Simulation summary

DFT-PBEsol predicts that AuIn5Se8 (F-43m) has a volume of 25.9 Å³ per atom.

DFT-PBEsol predicts that MgBa2Ca2Pd3O8 (P4/mmm, tetragonal) has a volume of 15.6 Å³ per atom.